First-principles data

formula; system; functional; remark; adsorption energy per H2O relative to the bare film (negative if favorable) [eV]
slab model of the tetragonal ZrO2 (001) surface (P42/nmc, free-standing, 4 cation layers); top and bottom surfaces each with 2 H2O added per 26 Å², Miller indices of the 3.6 × 3.6 × 5.2 Å cell; r²SCAN+rVV10; "this method missed its lab check; the film left that phase as it relaxed, and what it became depends on the search"; -1.464